Simulation summary

crystal	space group	system	method	result
tetragonal zirconium dioxide	P4_2/nmc	-	GGA-PBEsol	largest normal-mode wavenumber at the simulation cell's Brillouin-zone center 686.5 1/cm
kesterite CuLi2PS4	-	-	HSE06	largest normal-mode wavenumber at the simulation cell's Brillouin-zone center 536.3 1/cm
CdSe	C2/m	-	GGA-PBEsol	largest normal-mode wavenumber at the simulation cell's Brillouin-zone center 159.1 1/cm
monoclinic BiBrCa4ClP	P2/m	-	HSE06	largest normal-mode wavenumber at the simulation cell's Brillouin-zone center 263.4 1/cm
monoclinic Ba2CCl2N2	C2/m	-	r²SCAN	largest normal-mode wavenumber at the simulation cell's Brillouin-zone center 2013 1/cm
monoclinic Al2InSe3	C2/m	-	r2SCAN+D3(BJ)	largest normal-mode wavenumber at the simulation cell's Brillouin-zone center 446.0 1/cm
tetragonal BiIn2P	I-42d	-	PET-MAD-S 1.6+D3(BJ) (machine-learned potential)	largest normal-mode wavenumber at the simulation cell's Brillouin-zone center 307.9 1/cm
cubic F3InV	Pm-3m	ε_biax = -3% in the (111) plane	r²SCAN	largest normal-mode wavenumber at the simulation cell's Brillouin-zone center 508.8 1/cm; max. atomic spin moment ms 2.394 μ_B; strain energy 6.394 meV/atom; average in-plane stress (tensile positive) -2.399 GPa
LaIn2BiTe2S2	P2/m	-	r²SCAN	largest normal-mode wavenumber at the simulation cell's Brillouin-zone center 216.8 1/cm
rhombohedral silver trifluoride	R-3c	using the CuF3 cell parameters	vdW-DF3-opt1	largest normal-mode wavenumber at the simulation cell's Brillouin-zone center 559.3 1/cm
monoclinic ordered Hg0.25Mg0.75S0.25Te0.75	C2	using the HgMn3STe3 cell parameters	GGA-PBEsol	largest normal-mode wavenumber at the simulation cell's Brillouin-zone center 376.1 1/cm
triclinic ordered Zr0.5Ti0.5Se2	P-1	-	GGA-PBEsol	largest normal-mode wavenumber at the simulation cell's Brillouin-zone center 270.6 1/cm
triclinic Br5ClPbRbSb	P1	-	GGA-PBEsol	largest normal-mode wavenumber at the simulation cell's Brillouin-zone center 197.7 1/cm; ΔE_mix vs. P312 RbPbSbCl6 and P312 RbPbSbBr6 -0.212 meV/atom
tetragonal ordered Si0.25Ge0.75O2	P-4	-	GGA-PBEsol	largest normal-mode wavenumber at the simulation cell's Brillouin-zone center 1008 1/cm; ΔE_mix vs. I-42d SiO2 and I-42d GeO2 8.870 meV/atom
PbSeS	Pmn21	-	SG4	largest normal-mode wavenumber at the simulation cell's Brillouin-zone center 379.3 1/cm
rhombohedral In4O9Sr3	R32	-	r²SCAN	largest normal-mode wavenumber at the simulation cell's Brillouin-zone center 656.3 1/cm
monoclinic Ba2La2O2S2Se	C2/m	-	r²SCAN	largest normal-mode wavenumber at the simulation cell's Brillouin-zone center 522.8 1/cm; ΔE_mix vs. C2/m Ba2La2O2S3 and C2/m Ba2La2O2Se3 19.38 meV/atom
BaSr3Cl4Br4	I4mm	-	r²SCAN	largest normal-mode wavenumber at the simulation cell's Brillouin-zone center 183.5 1/cm; ΔE_mix vs. P4/nmm SrClBr and P4/nmm BaClBr 5.272 meV/atom
triclinic Hf3S3Se2Te	P1	-	HSE06+D3	largest normal-mode wavenumber at the simulation cell's Brillouin-zone center 311.0 1/cm; ΔE_mix vs. R3 Hf3Se5Te and R3 Hf3S5Te 0.203 meV/atom
monoclinic ordered Zn0.25Cd0.25Hg0.5Se0.25S0.5Te0.25	Pm	-	r²SCAN	largest normal-mode wavenumber at the simulation cell's Brillouin-zone center 268.6 1/cm; ΔE_mix vs. Pm Cd2Hg2SeS2Te and Pm Zn2Hg2SeS2Te 2.063 meV/atom
wurtzite mercury selenide	-	-	GGA-PBEsol	largest normal-mode wavenumber at the simulation cell's Brillouin-zone center 175.4 1/cm
rhombohedral AsCdScSe	R3m	-	r²SCAN	largest normal-mode wavenumber at the simulation cell's Brillouin-zone center 265.3 1/cm
SnGeSi6	Pm	-	LDA	largest normal-mode wavenumber at the simulation cell's Brillouin-zone center 506.7 1/cm
orthorhombic ordered Ba1.5Ca0.5BeN2	Amm2	-	PET-OMAD-S (machine-learned potential)	largest normal-mode wavenumber at the simulation cell's Brillouin-zone center 1223 1/cm
zinc-blende scandium nitride	-	-	AM05	largest normal-mode wavenumber at the simulation cell's Brillouin-zone center 608.6 1/cm
tetragonal potassium tetrabromopalladate(II)	I4/mmm	-	GGA-PBEsol	largest normal-mode wavenumber at the simulation cell's Brillouin-zone center 257.5 1/cm
rhombohedral BaK2O8W2	R-3m	-	r²SCAN	largest normal-mode wavenumber at the simulation cell's Brillouin-zone center 950.5 1/cm
Mg2SiGeAs4	I-4	-	HSE06	largest normal-mode wavenumber at the simulation cell's Brillouin-zone center 392.9 1/cm; ΔE_mix vs. I-42d MgSiAs2 and I-42d MgGeAs2 -0.222 meV/atom
CdTe	Cm	-	GGA-PBEsol	largest normal-mode wavenumber at the simulation cell's Brillouin-zone center 151.6 1/cm
orthorhombic ordered Mg0.5Zn0.5SnO3	Imm2	-	HSE06	largest normal-mode wavenumber at the simulation cell's Brillouin-zone center 770.6 1/cm; ΔE_mix vs. Amm2 ZnSnO3 and Amm2 MgSnO3 0.385 meV/atom
CdMg2SO2	Cm	-	r²SCAN	largest normal-mode wavenumber at the simulation cell's Brillouin-zone center 575.1 1/cm; ΔE_mix vs. P3m1 CdMg2O3 and P3m1 CdMg2S3 65.56 meV/atom
monoclinic ordered Cs2CdSe0.5S1.5	Cm	-	HSE06	largest normal-mode wavenumber at the simulation cell's Brillouin-zone center 264.9 1/cm; ΔE_mix vs. Ibam Cs2CdS2 and Ibam Cs2CdSe2 1.580 meV/atom